Simulation summary

| Crystal | Space group | Case | Theory | Remark | Result |
|---|---|---|---|---|---|
| nickel impurity at the Σ5 (310)[001] symmetric tilt boundary in fcc rhodium | - | substitutional at Rh site, 4.38 solute atoms/nm² | r²SCAN | - | d$_{min}$(Ni-Rh) 2.35 Å; q$_{Bader}$(Ni solute) 0.21 e; normal expansion relative to the clean grain boundary -0.13 Å |
| Si(100)-(2×1), with one H on each dimer atom, after adsorbing 5.1 HF per nm² | - | reaction HF(g) → HF(surface, split or whole), 1.18 nm² cell | rev-vdW-DF2//r2SCAN+rVV10 | r2SCAN+rVV10 missed its lab check on metals; a rebuilt layer, which a real surface needn't reach | cumulative average reaction energy up to this coverage, starting from zero -1.27 eV; average ΔE of reaction over the coverage range from 3.4 per nm² to the present coverage -1.33 eV |
| gaseous GeF3(OH) | - | - | PBE0-D3(BJ) | - | r(Ge-F) between the central atom and the ligand 1.698 Å; r(Ge-O) between the central atom and the ligand 1.723 Å; q(Ge) of the central atom, IAO 1.95 e; QTAIM atomic charge q(Ge) at the central atom 2.67 e |
| reaction Ta(CH3)3Cl2(g) + Si2Cl6(g) + 11/2 H2(g) → TaSi2(s) + 3 CH4(g) + 8 HCl(g) | - | - | RPBE//rev-vdW-DF2 | this method missed its lab check, putting depositions too far uphill | electronic energy change of the reaction, ΔE 1.60 eV; reaction free energy at 200 °C with each gas at 1 bar -0.35 eV; reaction free energy at 300 °C with each gas at 1 bar -0.80 eV; reaction free energy at 400 °C with each gas at 1 bar -1.23 eV |
| β-trisilicon tetranitride | #176 | gold on the silicon site ($\mathrm{Au_{Si}}$), total magnetic moment 1 μB for q = 0 and 0 μB for q = -1 | r²SCAN | the spin is unsure; such values missed their lab check | Franck–Condon shift d$_{FC}$ in charge state 0, from the geometry of charge state -1 0.51 eV; electron–phonon coupling strength (Huang–Rhys factor) in charge state 0, from the geometry of charge state -1 13; energy of the effective phonon mode at charge 0, 1D configuration coordinate for the 0/-1 transition 28 meV; Franck–Condon shift d$_{FC}$ in charge state -1, from the geometry of charge state 0 0.58 eV; electron–phonon coupling strength (Huang–Rhys factor) in charge state -1, from the geometry of charge state 0 14; energy of the effective phonon mode at charge -1, 1D configuration coordinate for the 0/-1 transition 30 meV |
| reaction CoCp(CO)2(g) + SiHCl3(g) + 3/2 H2(g) → CoSi(s) + CpH(g) + 2 CO(g) + 3 HCl(g) | - | - | r2SCAN+rVV10//rev-vdW-DF2 | this method missed its lab check, putting depositions too far uphill | electronic energy change of the reaction, ΔE 3.02 eV; reaction free energy at 200 °C with each gas at 1 bar 1.23 eV; reaction free energy at 300 °C with each gas at 1 bar 0.87 eV; reaction free energy at 400 °C with each gas at 1 bar 0.51 eV |
| 2H-molybdenum(IV) selenide | - | rhenium on the molybdenum site ($\mathrm{Re_{Mo}}$) | G0W0 from r2SCAN + r2SCAN+rVV10 relaxation energies | spin-orbit coupling matters here, and is left out; less sure for a partly filled d or f shell; a charge may not be stable; a doubtful quasiparticle; not converged with the cell's size; not checked against measurements | (0/−) acceptor level above the valence band 1.37 eV |
| monoclinic ZrO$_{2}$(-111), hydroxylated (4.5 bridging OH per nm²) | - | reaction O-H* + Ru(EtCp)2 → O-Ru(EtCp)* + EtCpH (Ru(EtCp)2 = bis(ethylcyclopentadienyl)ruthenium) at a full inhibitor layer of butanal (bound by butanal + H* → C4H9O*; 3.0 per nm²), lateral cell area: 1.33 nm² | HSE06-D3(BJ)//r2SCAN+rVV10 | not checked against measurements; from a constrained structure, not a true saddle | ΔE$_{TS}$ (vs. separated reactants) 3.38 eV; barrier height measured from the adsorbed state 4.14 eV; change in transition-state energy on inhibition, inhibited minus uninhibited, most favourable site on each surface 2.60 eV |
| free pair of neutral gallium and rhenium atoms | - | lowest state found, E(AB) − E(A) − E(B) | scalar-relativistic LDA | not checked against measurements | potential energy of interaction with the atoms 0.35 Å apart 8059.6 eV; potential energy of interaction with the atoms 0.4 Å apart 5455.6 eV; potential energy of interaction with the atoms 0.45 Å apart 3826.7 eV; potential energy of interaction with the atoms 0.5 Å apart 2749.5 eV; potential energy of interaction with the atoms 0.6 Å apart 1450.7 eV; potential energy of interaction with the atoms 0.7 Å apart 789.2 eV |
| CuAl2 | I4/mcm | interstitial Cl | LAK + defect scattering theory | not checked against measurements | average residual resistivity per at.% over crystal directions, dilute limit 13.1 μΩ cm per at.% |
| Pbca HfO$_{2}$ doped with 6.25% Si on the cation sublattice plus 1.56% uncompensated vacancies on the O sublattice | - | zero pressure, one Hf$_{30}$Si$_{2}$O$_{63}$ SQS | HSE06 on r2SCAN+rVV10 geometries | not checked against measurements | calculated band gap E$_{g}$ (counting any defect levels) 3.3 eV |
| amorphous multicomponent oxide with In, Ga and Zn cations in a mole ratio of 3:1:2 | - | O atom (bonded to 1 Ga and 2 Zn; to 1 In, 1 Ga and 2 Zn without the defect; 1.51 Å from the defect) at interstitial H (charge -1; as a hydroxyl; nearest metals Zn at 2.5 Å, Ga at 2.6 Å, Zn at 2.6 Å, Zn at 2.6 Å and In at 2.7 Å) | r²SCAN | not checked against measurements; a learned potential made the glass; it may ionize in a larger cell; metals trap two of the electrons, and in HSE06 such forms are almost never as stable as charge +1; includes a lasting rearrangement of the glass; without the cell's charged background, about 0.2 eV higher per unit of positive charge; with the core hole its sign may differ | O 1s binding energy shift in the initial-state approximation, relative to the O mean in the pristine film -0.37 eV; initial-state O 1s core-level shift (CLS) from the same atom's binding energy in the pristine structure -0.74 eV |
| pristine (110) facet of Ta | - | ordered monolayer of the thiol C4H10S (R-SH → RS* + ½ H2, R = butyl), 4.35 molecules/nm², 1 per cell | r2SCAN+rVV10 on rev-vdW-DF2 geometries | this kind of calculation missed its lab check; such changes were mostly too negative | work-function modification Δϕ due to the coating -2.60 eV |
| gas-phase reaction Ga(SH)3 → Ga(SH)2 + SH | - | - | a collision-limit estimate on CCSD(T)//PBE0-D3(BJ) | not checked against measurements | log10 k$_{∞}$ (s⁻¹), upper bound, 200 °C -19.4; log10 k$_{∞}$ (s⁻¹), upper bound, 300 °C -12.9; log10 k$_{∞}$ (s⁻¹), upper bound, 400 °C -8.3 |
| MnP-type NiSi | Pnma | S on Si's site | RPBE | not checked against measurements | relaxation volume ΔV$_{rel}$ 2.1 Å3; dE_f/dε for biaxial strain in the (001) plane, tension positive -32 meV/%; formation energy change per unit tensile strain under [100] uniaxial stress 1 meV/% |
| aqueous-phase scission of the Si-C linkage by HF in the SiF$_{3}$-CH$_{3}$ cluster representing a low-κ SiCOH dielectric | - | 6 additional explicit H₂O, etchant at 1 mol L⁻¹, associative reaction path | PBE0-D3(BJ)/SMD//B3LYP-D4 | this method missed its lab check | Gibbs free energy barrier at 25 °C (largest rise from the reactants or any preceding minimum) 151.5 kJ mol⁻¹; log10 k (Eyring, per bond, k in s⁻¹, 25 °C, 1 M etchant) -13.7 |